According to HSE06 ΔSCF on r2SCAN+rVV10 geometries, a surface Mg atom (bonded to 4 O, and to F of the adsorbate; 0.1 Å below the adsorbate-free surface's top heavy atom; one of 2 alike) beside the adsorbed product of the step WF6 → WF5* + F* on bare MgO(100) (coverage 0.71 per nm²) (remark: its lab check passed, but had no case like this; its calibration, in a metal, may not carry over; the product may have lower forms) has a BE(Mg 2p3/2) relative to E_vac of the surface prior to adsorption (single-line experimental calibration) of 54.37 eV.